hydroxylated monoclinic HfO2(-111), with 2.3 terminal OH and 2.3 bridging OH per nm², reaction Ru(tmm)(CO)3 → RuC7H6O3* (in which the surface's O-H bond parts; Ru(tmm)(CO)3 = tricarbonyl(trimethylenemethane)ruthenium), 1.31 nm² cell
functional: rev-vdW-DF2//r2SCAN+rVV10
remark: not checked against measurements
reaction energy from the separated reactants to the adsorbed products: -0.62 eV

TiN(100) (clean surface), reaction Co(CO)3(NO) → O* + C3CoNO3* at a full inhibitor layer of butanethiol (bound by BuSH → C4H9S* + ½ H2; 5.6 per nm²), A = 1.78 nm² per cell
functional: rev-vdW-DF2//r2SCAN+rVV10
remark: not checked against measurements; a higher saddle may lie on the way; an unconfirmed saddle; the inhibitors move aside, over an unknown barrier; the reference layer relaxed to a lower form
E_TS relative to the separated reactants: 2.71 eV
ΔE_TS, inhibited minus uninhibited surface, each at its best site: 3.95 eV